Relaxed structures from a DFT study of these cases:
- an O vacancy with added 2 H near the interface of monoclinic HfO2(001) on amorphous SiO2
- an O vacancy near the interface of monoclinic HfO2(001) on amorphous SiO2

They can include metastable forms and reference structures, such as a clean host or a free molecule. Learned potentials proposed many of the starting structures, and made any amorphous part.

A periodic cell (H2Hf50O177Si39), relaxed in r2SCAN:
268
Lattice="11.4649 0 0 0.1224 11.5557 0 0 0 26.6217" pbc="T T T"
O 10.493 1.857 0.114
O 0.538 4.102 0.063
O 2.893 8.661 0.118
O 7.944 8.842 0.112
O 3.455 11.34 0.094
O 1.182 6.756 0.22
O 6.171 4.175 0.3
O 2.795 2.317 0.518
O 9.659 5.324 0.534
O 0.6 9.339 0.535
O 7.467 0.259 0.656
Hf 5.693 11.417 0.678
O 5.459 7.021 0.8
Hf 3.543 6.796 0.982
Hf 10.002 9.046 0.982
Hf 0.79 2.266 1.225
Hf 7.772 4.52 1.244
Hf 9.138 0.816 1.421
Hf 4.744 3.208 1.377
Hf 0.147 5.612 1.591
Hf 2.425 10.131 1.563
Hf 6.834 8.015 1.687
O 1.203 0.346 1.778
O 8.318 2.715 1.812
O 3.626 4.907 1.756
O 5.862 9.752 1.895
O 10.638 7.382 2.003
O 5.498 1.479 2.37
O 10.148 10.724 2.413
O 0.934 3.806 2.549
O 7.772 6.198 2.469
O 3.315 8.394 2.592
O 10.83 1.789 2.745
O 8.627 8.714 2.731
O 6.312 4.061 2.825
O 1.716 6.313 2.811
O 3.878 11.006 2.786
O 3.574 2.886 3.241
O 8.183 0.609 3.334
O 10.366 5.164 3.259
O 1.27 9.779 3.283
O 5.93 7.628 3.528
Hf 0.232 0.042 3.655
Hf 7.165 2.341 3.699
Hf 2.651 4.651 3.695
Hf 9.513 7.013 3.714
Hf 4.862 9.392 3.764
Hf 4.008 1.089 4.037
Hf 1.808 7.974 4.135
Hf 8.682 10.334 4.118
Hf 10.882 3.392 4.163
Hf 6.342 5.721 4.178
O 1.96 0.839 4.403
O 8.874 3.121 4.488
O 4.343 5.443 4.476
O 11.254 7.618 4.548
O 6.672 10.101 4.463
O 5.902 1.35 5.057
O 1.339 3.687 5.101
O 8.246 5.964 5.124
O 10.571 10.596 5.056
O 3.682 8.293 5.181
O 11.162 1.504 5.333
O 6.616 3.822 5.392
O 2.093 6.14 5.413
O 8.967 8.423 5.369
O 4.39 10.772 5.361
O 3.629 2.085 5.917
O 1.395 9.034 5.918
O 10.53 4.39 6.004
O 8.316 11.254 6.02
O 5.984 6.612 6.073
Hf 1.623 1.782 6.269
Hf 10.878 8.701 6.312
Hf 6.295 11.006 6.322
Hf 8.5 4.095 6.359
Hf 3.955 6.411 6.387
Hf 9.931 0.475 6.725
Hf 5.349 2.793 6.735
Hf 0.808 5.144 6.775
Hf 7.719 7.381 6.785
Hf 3.131 9.708 6.762
O 8.884 2.211 7.047
O 2.158 11.499 7.041
O 4.378 4.572 7.137
O 6.704 9.141 7.087
O 11.356 6.95 7.204
O 6.245 1.095 7.688
O 1.683 3.411 7.705
O 10.906 10.324 7.656
O 8.625 5.707 7.768
O 4.032 8.009 7.789
O 0.122 1.366 7.906
O 7.038 3.694 8.006
O 2.479 5.981 8.043
O 9.372 8.271 8.023
O 4.811 10.574 7.952
O 2.028 9.362 8.528
O 4.306 2.48 8.571
O 11.282 4.88 8.628
O 8.993 0.207 8.711
O 6.714 7.081 8.706
Hf 7.942 1.94 8.923
Hf 5.702 8.85 8.947
Hf 1.097 11.18 8.888
Hf 3.368 4.272 8.984
Hf 10.282 6.64 9.04
Hf 4.743 0.651 9.32
Hf 0.208 2.987 9.265
Hf 9.456 9.846 9.365
Hf 7.185 5.257 9.454
Hf 2.518 7.607 9.47
O 9.638 2.878 9.563
O 2.721 0.307 9.68
O 7.426 9.651 9.694
O 5.145 4.943 9.855
O 0.548 7.207 9.981
O 11.286 10.285 10.236
O 6.654 0.831 10.276
O 2.042 3.277 10.34
O 9.048 5.589 10.409
O 4.465 7.765 10.419
O 0.475 1.215 10.47
O 5.115 10.244 10.533
O 7.35 3.317 10.585
O 2.885 5.667 10.626
O 9.776 8.104 10.763
H 10.914 5.042 10.887
O 4.378 1.593 11.125
O 2.124 8.896 11.115
O 11.281 4.185 11.156
O 9.039 10.732 11.377
Hf 2.342 1.241 11.527
O 6.769 6.109 11.505
Hf 9.169 3.532 11.614
Hf 4.78 5.965 11.612
Hf 6.96 10.435 11.635
Hf 10.547 0.481 11.8
Hf 0.2 8.4 11.802
Hf 6.252 2.121 11.903
Hf 3.841 9.497 11.955
H 9.396 10.097 12.04
Hf 1.731 4.632 12.077
Hf 8.476 6.998 12.339
O 7.532 8.726 12.325
O 2.978 11.168 12.389
O 5.134 3.792 12.567
O 1.527 6.896 12.566
O 11.08 10.119 12.777
O 7.184 0.523 12.898
O 2.628 2.89 12.853
O 0.605 0.71 13.045
O 9.413 4.947 13.041
O 4.051 7.741 13.035
O 7.887 2.803 13.052
O 5.436 10.426 13.105
O 3.374 5.408 13.231
O 10.536 7.101 13.164
Si 4.089 3.028 13.577
O 0.524 4.771 13.606
Si 2.776 6.888 13.599
Si 8.545 1.333 13.687
O 4.799 1.509 13.67
Si 10.637 5.582 13.913
O 1.522 9.472 14.061
Si 0.589 10.947 14.115
O 8.031 6.846 14.296
Si 5.144 11.504 14.295
O 3.909 10.818 15.026
O 3.913 3.522 15.056
O 2.328 7.234 15.11
O 10.739 10.808 15.117
O 1.417 0.156 15.303
O 8.161 1.57 15.316
O 6.082 0.141 15.469
O 10.475 5.378 15.511
Si 1.526 8.608 15.466
O 8.879 8.967 15.585
Si 8.127 7.529 15.741
O 11.441 8.392 15.843
Si 10.306 9.565 16.024
Si 2.729 11.01 16.102
Si 6.872 1.308 16.262
O 6.659 7.752 16.362
O 5.948 2.653 16.477
Si 4.579 3.528 16.519
O 2.28 9.506 16.58
O 4.759 5.098 16.85
O 8.891 6.702 16.939
Si 10.197 5.765 17.06
O 3.18 0.287 17.351
O 3.441 2.926 17.485
O 4.481 7.669 17.641
O 10.256 10.014 17.558
O 7.164 0.714 17.747
O 11.477 6.554 17.664
Si 6.003 8.256 17.738
O 6.266 9.838 17.834
Si 4.111 6.111 17.943
O 2.523 5.943 18.07
O 9.985 4.549 18.157
Si 2.958 1.603 18.259
O 1.399 1.678 18.646
Si 6.998 10.987 18.714
Si 1.127 6.285 18.794
O 6.591 7.64 19.136
Si 10.034 10.428 19.084
O 4.832 5.679 19.327
O 10.699 0.248 19.381
O 8.434 10.552 19.352
O 3.908 1.525 19.545
Si 10.651 4.269 19.642
O 0.616 5.037 19.689
O 1.297 7.596 19.706
Si 0.304 1.376 19.801
O 5.941 11.271 19.909
O 10.9 2.717 19.982
O 10.71 9.289 20.024
Si 6.07 6.417 20.051
O 7.304 5.418 20.292
Si 0.708 8.824 20.547
O 1.8 10.033 20.466
Si 4.769 0.708 20.625
O 9.733 4.816 20.864
O 1.128 0.926 21.147
O 5.727 1.742 21.408
Si 8.274 4.976 21.506
O 5.472 6.843 21.509
O 3.762 11.511 21.548
Si 2.162 11.187 21.561
O 5.178 4.213 21.995
O 7.694 3.553 22.094
O 0.559 8.411 22.111
Si 6.183 2.982 22.312
Si 5.027 5.718 22.585
O 8.274 6.146 22.66
O 1.688 10.598 23.02
O 3.542 5.865 23.143
Si 0.742 9.317 23.432
O 6.023 2.423 23.838
O 6.003 5.83 23.874
Si 7.405 6.591 23.974
O 10.77 9.799 23.973
O 7.14 8.162 24.246
O 10.136 0.704 24.334
O 11.222 3.003 24.429
O 1.733 4.653 24.382
O 8.28 10.424 24.508
O 3.516 1.441 24.589
Si 3.234 5.179 24.586
O 1.353 8.418 24.626
O 10.744 5.534 24.765
Si 9.81 10.771 24.81
Si 4.81 2.423 24.882
O 4.172 3.896 24.94
Si 0.342 4.37 25.072
Si 11.088 1.625 25.213
O 8.171 6.026 25.294
Si 7.281 9.407 25.291
O 1.125 1.091 25.684
O 3.456 6.214 25.749
O 5.951 10.197 25.723
Si 9.705 6.237 25.779
Si 2.759 1.109 25.984
O 10.15 7.749 26.013
Si 1.391 8.242 26.219
O 5.236 1.833 26.356
O 9.978 10.784 26.43

A periodic cell (H2Hf50O177Si39, charge +4), relaxed in HSE06:
268
Lattice="11.4649 0 0 0.1224 11.5557 0 0 0 26.6217" pbc="T T T"
O 0.529 4.069 0.006
O 10.465 1.826 0.064
O 2.868 8.633 0.052
O 7.928 8.851 0.095
O 3.424 11.309 0.079
O 1.191 6.718 0.205
O 6.071 4.133 0.281
O 2.753 2.279 0.484
O 9.628 5.255 0.543
O 0.573 9.283 0.472
O 7.426 0.265 0.583
Hf 5.665 11.391 0.58
O 5.468 6.993 0.714
Hf 3.554 6.766 0.837
Hf 9.98 9.003 0.923
Hf 0.753 2.222 1.166
Hf 7.692 4.493 1.183
Hf 4.651 3.172 1.333
Hf 9.094 0.789 1.351
Hf 0.097 5.571 1.532
Hf 2.367 10.082 1.503
Hf 6.795 8.01 1.633
O 3.556 4.908 1.736
O 1.157 0.304 1.771
O 8.255 2.691 1.792
O 5.791 9.733 1.856
O 10.603 7.347 1.999
O 5.418 1.456 2.353
O 7.706 6.164 2.433
O 10.084 10.691 2.386
O 0.854 3.766 2.509
O 3.232 8.342 2.539
O 10.781 1.736 2.718
O 8.578 8.666 2.714
O 6.259 4.028 2.799
O 1.588 6.253 2.84
O 3.78 10.946 2.794
O 3.456 2.828 3.188
O 10.279 5.104 3.219
O 1.181 9.715 3.233
O 8.092 0.548 3.251
O 5.843 7.577 3.461
Hf 7.084 2.274 3.612
Hf 2.565 4.607 3.629
Hf 0.286 11.529 3.599
Hf 9.453 6.949 3.654
Hf 4.78 9.333 3.694
Hf 3.913 1.044 3.977
Hf 10.799 3.342 4.094
Hf 6.269 5.687 4.104
Hf 1.71 7.923 4.066
Hf 8.618 10.303 4.053
O 1.877 0.752 4.431
O 6.603 10.037 4.444
O 8.797 3.001 4.51
O 4.266 5.377 4.456
O 11.166 7.556 4.572
O 5.797 1.301 5.031
O 1.236 3.618 5.086
O 8.15 5.92 5.096
O 3.57 8.235 5.131
O 10.483 10.544 5.057
O 4.316 10.704 5.348
O 11.092 1.467 5.354
O 6.536 3.763 5.374
O 1.996 6.054 5.404
O 8.893 8.377 5.389
O 3.53 2.056 5.87
O 10.427 4.384 5.926
O 1.298 8.995 5.895
O 8.223 11.326 5.916
O 5.897 6.587 6.021
Hf 1.543 1.734 6.231
Hf 6.225 10.972 6.239
Hf 8.424 4.047 6.275
Hf 3.876 6.341 6.284
Hf 10.802 8.612 6.292
Hf 9.838 0.444 6.668
Hf 5.255 2.73 6.658
Hf 0.699 5.036 6.712
Hf 7.629 7.34 6.726
Hf 3.035 9.666 6.681
O 4.292 4.513 7.132
O 6.622 9.111 7.066
O 2.082 11.468 7.112
O 8.941 2.276 7.204
O 11.222 6.817 7.221
O 6.147 1.059 7.687
O 1.557 3.347 7.722
O 3.912 7.963 7.719
O 10.805 10.295 7.685
O 8.481 5.651 7.751
O 0.018 1.275 8.016
O 6.923 3.614 7.995
O 2.37 5.897 7.999
O 4.706 10.531 7.953
O 9.298 8.179 8.086
O 8.741 0.117 8.504
O 4.156 2.386 8.512
O 1.904 9.285 8.476
O 11.031 4.645 8.621
O 6.557 7.02 8.661
Hf 7.812 1.896 8.893
Hf 3.224 4.16 8.881
Hf 5.59 8.793 8.854
Hf 1.029 11.104 8.872
Hf 10.124 6.435 8.98
Hf 9.336 9.899 9.243
Hf 4.631 0.6 9.277
Hf 2.432 7.515 9.278
Hf 0.044 2.843 9.377
Hf 6.948 5.176 9.353
O 7.367 9.504 9.617
O 2.634 0.172 9.776
O 4.944 4.922 9.838
O 0.427 7.113 9.849
O 9.519 2.421 10.052
O 6.522 0.861 10.292
O 1.899 3.138 10.332
O 4.285 7.727 10.319
O 11.183 10.038 10.33
O 8.781 5.373 10.368
O 5.104 10.189 10.541
O 7.171 3.345 10.59
O 2.651 5.6 10.609
O 0.334 0.953 10.654
O 9.631 7.736 10.987
O 2.006 8.851 11.015
O 4.222 1.665 11.077
O 8.917 10.949 11.053
O 11.14 3.957 11.299
Hf 7.034 10.441 11.401
Hf 9.074 3.755 11.546
Hf 0.096 8.264 11.48
Hf 2.277 1.125 11.587
Hf 4.561 5.929 11.575
O 6.555 6.132 11.571
Hf 3.694 9.383 11.775
Hf 5.991 2.18 11.855
Hf 1.494 4.509 11.889
Hf 10.614 11.482 11.971
Hf 8.161 7.081 12.334
O 7.167 8.776 12.364
O 3.225 11.124 12.441
O 4.929 3.971 12.5
O 1.108 6.961 12.722
O 6.109 0.138 12.844
O 2.469 2.904 12.854
O 3.792 7.688 12.915
O 10.689 9.602 12.872
O 7.749 2.641 12.979
O 9.501 5.277 13.029
O 0.714 0.451 13.118
O 3.029 5.394 13.197
O 9.281 0.614 13.406
Si 3.881 3.314 13.597
Si 2.505 6.9 13.579
O 4.748 1.887 13.731
H 10.211 9.465 13.714
O 10.059 2.981 13.776
O 0.522 4.646 13.89
Si 8.795 1.975 14.086
Si 10.348 4.526 14.201
Si 5.358 0.446 14.257
O 8.306 7.131 14.293
O 1.652 9.703 14.262
Si 1.08 11.237 14.52
H 1.069 4.473 14.667
O 4.463 10.964 14.91
O 3.73 3.735 15.105
O 2.327 7.345 15.114
O 2.044 0.442 15.431
O 6.452 0.671 15.371
O 9.465 9.086 15.423
O 11.173 11.063 15.363
O 8.374 2.163 15.634
Si 1.851 8.81 15.638
O 10.252 4.737 15.763
Si 8.564 7.74 15.757
Si 3.383 11.159 16.129
Si 10.652 9.809 16.268
Si 6.981 1.769 16.429
O 5.967 3.038 16.445
O 0.433 8.767 16.383
Si 4.528 3.801 16.527
O 7.176 7.999 16.494
O 2.907 9.658 16.52
O 4.67 5.38 16.728
O 9.412 6.852 16.817
Si 10.387 5.619 17.149
O 3.765 0.493 17.355
O 0.438 6.143 17.352
O 3.529 3.109 17.568
O 4.87 7.878 17.621
O 10.098 10.255 17.669
Si 6.381 8.454 17.826
O 6.583 10.05 17.821
O 7.122 1.066 17.859
Si 4.369 6.374 17.975
Si 3.206 1.713 18.316
O 2.814 6.35 18.35
O 10.046 4.726 18.45
O 1.631 1.549 18.581
Si 1.264 6.42 18.745
Si 7.06 11.264 18.783
O 5.275 5.768 19.153
O 6.887 7.827 19.242
Si 10.041 10.753 19.211
O 10.796 0.527 19.319
O 0.946 7.861 19.367
O 8.477 11 19.508
O 4.023 1.721 19.678
Si 0.536 1.478 19.794
O 0.762 5.313 19.802
Si 10.869 4.428 19.86
O 5.888 11.338 19.869
O 11.327 2.909 20.005
Si 6.364 6.526 20.073
O 10.677 9.63 20.164
O 7.602 5.553 20.371
O 1.862 10.057 20.435
Si 0.655 8.963 20.493
Si 4.826 0.777 20.712
O 1.258 0.946 21.147
O 9.945 4.792 21.128
O 5.876 1.698 21.498
O 5.566 6.837 21.458
Si 8.435 4.996 21.643
Si 2.233 11.175 21.57
O 3.823 11.525 21.571
O 5.28 4.2 21.894
O 0.579 8.405 22.013
O 7.783 3.578 22.146
Si 6.275 3.001 22.342
Si 5.071 5.691 22.496
O 8.359 6.134 22.812
O 3.562 5.8 23.006
O 1.713 10.552 22.993
Si 0.747 9.273 23.371
O 5.987 5.785 23.829
O 6.03 2.493 23.872
O 10.783 9.764 23.929
Si 7.372 6.546 24.038
O 10.132 0.665 24.291
O 1.658 4.751 24.292
O 7.107 8.112 24.271
O 11.263 2.952 24.371
O 3.501 1.394 24.55
Si 3.194 5.171 24.459
O 8.283 10.373 24.456
O 1.323 8.344 24.562
O 10.634 5.44 24.748
Si 4.764 2.419 24.844
Si 9.81 10.73 24.755
O 4.058 3.858 24.877
Si 0.314 4.344 25.012
Si 11.079 1.589 25.163
Si 7.275 9.388 25.253
O 8.068 5.974 25.406
O 3.455 6.211 25.62
O 1.103 1.054 25.679
O 5.938 10.173 25.667
Si 9.639 6.156 25.782
Si 2.743 1.074 25.943
O 10.108 7.661 26.016
Si 1.371 8.189 26.154
O 5.163 1.809 26.326
O 9.956 10.744 26.386

A periodic cell (H2Hf50O177Si39, charge +3, net moment 1 μB), relaxed in HSE06:
268
Lattice="11.4649 0 0 0.1224 11.5557 0 0 0 26.6217" pbc="T T T"
O 10.523 1.837 0.109
O 0.537 4.085 0.056
O 2.923 8.645 0.091
O 7.984 8.842 0.083
O 3.483 11.339 0.087
O 1.219 6.745 0.243
O 6.219 4.147 0.314
O 2.833 2.314 0.513
O 9.671 5.325 0.505
O 0.639 9.326 0.512
O 7.495 0.294 0.601
Hf 5.74 11.413 0.619
O 5.512 7.032 0.747
Hf 3.604 6.799 0.948
Hf 10.049 9.028 0.951
Hf 0.826 2.256 1.199
Hf 7.818 4.508 1.243
Hf 9.167 0.799 1.384
Hf 4.772 3.199 1.352
Hf 2.457 10.12 1.527
Hf 0.166 5.599 1.565
Hf 6.877 8.018 1.645
O 1.241 0.332 1.774
O 8.376 2.713 1.843
O 3.689 4.922 1.78
O 5.915 9.762 1.889
O 10.684 7.373 2.017
O 5.529 1.489 2.368
O 10.184 10.72 2.41
O 0.963 3.803 2.539
O 7.802 6.2 2.461
O 3.342 8.39 2.571
O 10.88 1.775 2.741
O 8.67 8.698 2.717
O 6.375 4.054 2.84
O 1.726 6.293 2.825
O 3.904 10.99 2.784
O 3.592 2.871 3.216
O 10.352 5.126 3.219
O 8.177 0.57 3.266
O 1.3 9.76 3.265
O 5.941 7.609 3.475
Hf 0.28 0.024 3.621
Hf 7.214 2.316 3.662
Hf 2.696 4.643 3.656
Hf 9.554 6.995 3.687
Hf 4.905 9.379 3.713
Hf 4.045 1.083 3.996
Hf 10.92 3.381 4.127
Hf 6.383 5.728 4.144
Hf 1.83 7.959 4.095
Hf 8.741 10.333 4.069
O 2.005 0.83 4.403
O 4.387 5.425 4.486
O 6.733 10.043 4.483
O 8.927 3.019 4.566
O 11.289 7.583 4.577
O 10.611 10.579 5.046
O 5.929 1.351 5.051
O 1.363 3.669 5.1
O 8.275 5.963 5.121
O 3.706 8.28 5.151
O 11.222 1.499 5.342
O 4.455 10.749 5.348
O 6.682 3.825 5.405
O 2.129 6.111 5.413
O 9.021 8.426 5.382
O 3.673 2.101 5.897
O 10.568 4.464 5.933
O 1.442 9.015 5.911
O 8.362 11.398 5.904
O 6.022 6.676 6.032
Hf 1.678 1.789 6.226
Hf 8.568 4.105 6.326
Hf 4.002 6.421 6.328
Hf 10.935 8.69 6.299
Hf 6.375 11.014 6.255
Hf 9.986 0.465 6.685
Hf 5.395 2.803 6.686
Hf 0.846 5.11 6.733
Hf 3.186 9.695 6.697
Hf 7.759 7.404 6.753
O 2.204 11.484 7.01
O 4.454 4.596 7.13
O 6.846 9.211 7.157
O 9.163 2.341 7.272
O 11.424 6.921 7.261
O 10.957 10.344 7.622
O 6.345 1.122 7.687
O 1.717 3.422 7.71
O 8.638 5.729 7.765
O 4.07 8.026 7.762
O 4.892 10.589 7.929
O 0.193 1.343 7.959
O 7.118 3.671 8.009
O 2.514 5.984 8.034
O 9.435 8.243 8.063
O 8.855 0.108 8.511
O 4.386 2.494 8.539
O 2.082 9.358 8.512
O 11.162 4.731 8.609
O 6.699 7.097 8.652
Hf 1.218 11.176 8.809
Hf 8.012 1.919 8.91
Hf 3.43 4.288 8.916
Hf 5.719 8.87 8.921
Hf 10.358 6.586 9.006
Hf 4.891 0.661 9.236
Hf 0.289 2.941 9.312
Hf 9.38 9.877 9.322
Hf 7.164 5.289 9.36
Hf 2.555 7.6 9.421
O 2.88 0.349 9.577
O 5.181 4.985 9.839
O 7.436 9.505 9.851
O 0.573 7.183 10.017
O 11.235 10.364 10.13
O 9.753 2.181 10.213
O 6.744 0.903 10.312
O 2.109 3.279 10.265
O 9.029 5.564 10.387
O 4.455 7.827 10.386
O 0.682 1.129 10.527
O 7.466 3.429 10.552
O 2.913 5.673 10.607
O 5.184 10.302 10.563
O 9.798 8.067 10.837
O 4.54 1.694 11.048
O 2.119 8.893 11.107
O 11.329 3.958 11.188
O 8.964 11.003 11.175
Hf 2.585 1.349 11.348
Hf 10.593 0.235 11.482
Hf 9.332 3.851 11.476
O 6.811 6.273 11.482
Hf 4.805 6.037 11.56
Hf 7.07 10.445 11.688
Hf 6.334 2.238 11.845
Hf 0.272 8.309 11.818
Hf 3.817 9.6 11.921
Hf 1.644 4.659 11.985
Hf 8.542 7.143 12.233
O 2.785 11.236 12.295
O 5.263 3.962 12.509
O 1.536 6.824 12.567
O 7.623 8.813 12.578
O 11.261 10.205 12.593
O 2.698 2.972 12.764
O 8.301 2.722 12.909
O 7.184 0.601 13.008
O 4.012 7.792 12.976
O 9.329 5.127 13.055
O 5.325 10.607 13.131
O 3.424 5.394 13.195
O 10.533 7.188 13.286
O 0.052 0.794 13.361
Si 4.134 3.285 13.514
O 4.984 1.789 13.56
O 0.45 4.77 13.582
Si 2.814 6.863 13.579
Si 8.328 1.406 13.898
H 0.223 1.526 13.961
Si 10.63 5.644 13.953
O 1.365 9.325 14.028
Si 0.355 10.737 14.136
Si 4.965 0.234 14.231
H 7.774 5.695 14.486
O 7.845 6.655 14.479
O 3.502 0.118 14.829
O 10.433 10.408 14.941
O 3.909 3.603 15.034
O 2.377 7.192 15.088
O 7.948 1.776 15.422
O 1.184 11.469 15.394
O 5.955 0.237 15.491
O 10.399 5.378 15.527
Si 1.712 8.623 15.484
O 9.135 8.422 15.875
Si 8.052 7.271 16.035
Si 2.65 11.176 16.001
Si 10.371 9.395 16.199
O 2.781 9.569 16.219
O 0.308 8.559 16.252
Si 6.667 1.377 16.397
O 6.628 7.773 16.497
O 5.769 2.706 16.616
Si 4.401 3.588 16.569
O 4.598 5.142 16.915
Si 10.079 5.516 17.131
O 8.579 6.144 17.061
O 2.9 0.342 17.362
O 3.213 2.953 17.437
O 4.367 7.716 17.643
O 10.144 10.171 17.56
O 7.051 0.737 17.808
O 11.2 6.492 17.752
Si 5.868 8.31 17.823
O 6.158 9.886 17.849
O 2.346 6.036 18.009
Si 3.945 6.179 17.987
O 10.054 4.234 18.131
Si 2.793 1.653 18.299
O 1.271 1.75 18.78
Si 0.962 6.283 18.804
Si 6.899 10.996 18.777
Si 9.942 10.482 19.132
O 6.439 7.707 19.21
O 4.642 5.779 19.382
O 8.34 10.56 19.373
O 10.589 0.295 19.457
O 3.854 1.528 19.482
Si 10.62 4.192 19.697
O 0.564 4.997 19.692
O 1.139 7.601 19.683
Si 0.212 1.373 19.95
O 10.623 9.312 20.012
O 5.85 11.272 19.956
Si 5.927 6.456 20.097
O 10.84 2.708 20.241
O 7.155 5.438 20.252
O 1.721 10.011 20.477
Si 4.676 0.74 20.623
Si 0.606 8.826 20.561
O 9.615 4.895 20.738
O 1.044 0.866 21.248
O 5.623 1.795 21.37
Si 8.175 4.997 21.431
O 3.683 11.529 21.529
O 5.394 6.883 21.562
Si 2.108 11.137 21.596
O 7.653 3.552 22.004
O 5.159 4.251 22.023
O 0.468 8.388 22.11
Si 6.149 2.998 22.283
Si 4.995 5.743 22.634
O 8.203 6.149 22.592
O 1.695 10.513 23.046
O 3.507 5.858 23.176
Si 0.725 9.254 23.445
O 6.036 2.409 23.8
O 5.984 5.869 23.906
Si 7.403 6.602 23.94
O 10.777 9.755 24.019
O 7.177 8.174 24.21
O 10.186 0.676 24.325
O 11.195 2.994 24.423
O 1.755 4.558 24.39
O 8.298 10.442 24.5
O 3.543 1.426 24.574
Si 3.233 5.128 24.595
O 1.354 8.34 24.613
O 10.791 5.537 24.75
Si 9.828 10.764 24.81
Si 4.837 2.404 24.855
O 4.208 3.876 24.947
Si 0.347 4.343 25.059
Si 11.111 1.615 25.203
O 8.213 6.034 25.23
Si 7.313 9.403 25.259
O 1.158 1.124 25.696
Si 9.73 6.227 25.742
O 5.978 10.173 25.707
O 3.448 6.154 25.765
Si 2.797 1.112 25.973
O 10.191 7.725 26.025
Si 1.42 8.211 26.205
O 5.256 1.818 26.335
O 9.992 10.78 26.436
